Calculations on a tin atom occupying a molybdenum lattice site (SnMo) in Cr3Si-type AlMo₃ (substituted fraction x = 1/24) with PBEsol yield a substitution energy E_sub of 2.20 eV.
With r2SCAN, we obtain for the (100) surface of Ta2WB2 (space group P4/mbm) (15.2 Å film) a surface energy γ of 3.92 J m⁻².
With HSE06, we obtain for the (010) surface of Cd2HgO3 (space group Imm2) (10.8 Å film) (remark: doubtful: it includes the strain energy of another functional's geometry) a surface energy γ of 0.76 J m⁻².
With r2SCAN, we obtain for the (10-10) surface of YSc2Pd4In (space group R-3m) (5.4 Å film) a mean NN distance of 2.674 angstrom, a distance between the top and bottom atomic planes of the slab of 4.305 angstrom and a minimum atomic pair distance r_min of 2.546 angstrom.
With PBEsol, we obtain for the (11-20) surface of Hf2PtNiSi2 (space group R3m) (4.2 Å film) (remark: doubtful: the gap is so narrow that the bands may be crossed or inverted) a computed energy band gap of 0.14 eV.
Calculations on the (010) surface of W2Si (space group Fddd) (8.4 Å film) with N12 yield a work function φ of 4.06 eV.
With rMS-RPBEl, we obtain for BiPd₄BaP₂ (space group P4/mmm) a density of states within about 0.4 eV of the Fermi energy of 0.610 states/eV per atom.
With HSE06, we obtain for AuAgBa₂As₂(112̄0) surface (space group P6̄m2) (film thickness 6.8 Å) an E_vac − E_CBM of 3.37 eV.
Calculations on a strontium atom occupying a titanium lattice site (SrTi) in ε-dititanium nitride (substituted fraction x = 1/16) with OFR2 yield a density of states within about 0.4 eV of the Fermi energy of 0.581 states/eV per atom.
With LDA, we obtain for a neutral S vacancy (site 3 of 6) in Cd5Zn2S6Se (space group R3m) (42-atom cell, from the pure elements) (remark: doubtful: it includes the strain energy of another functional's geometry) a defect formation energy of 3.20 eV.
Calculations on an isolated sheet of Ta₂CSb₂ (space group R3̄m) (thickness 1 layer) with rVV10 yield a density of states within about 0.2 eV of the Fermi energy of 0.442 states/eV per atom.
Calculations on Zr₄HfSSe₉ (space group Cm) with rev-vdW-DF2 yield an average volume per atom of 24.8 A^3/atom.